Calculated properties

FeMn$_{3}$ [Pm$\bar{3}$m]; DFT-LDA (remark: doubtful); alloy formation energy referenced to the Fm$\bar{3}$m phases of iron and manganese: -24.65 meV/atom
Fe$_{3}$Mn [Pm$\bar{3}$m]; WC (remark: doubtful: it includes the strain energy of another functional's geometry); alloy formation energy referenced to the Fm$\bar{3}$m phases of iron and manganese: -22.04 meV/atom